| compound | system | functional | remark | log10 of the back-reaction rate constant in s⁻¹ at 250 °C | log10 of the probability of reaction per gas-surface collision at 250 °C |
|---|---|---|---|---|---|
| clean W(110) | reaction MoCp2H2 → MoH(C5H5)2* + H* (MoCp2H2 = bis(cyclopentadienyl)dihydridomolybdenum) at a full inhibitor layer of acetylacetone (enol) (bound by Hacac → C5H7O2* + ½ H2; 2.7 per nm²), less one molecule per cell,, 1.48 nm² supercell, gas pressure 10 Pa | transition-state theory on optB88-vdW//r²SCAN+rVV10 | not checked against measurements; an unconfirmed saddle; with estimated vibrations | 12.6 | 0.0 |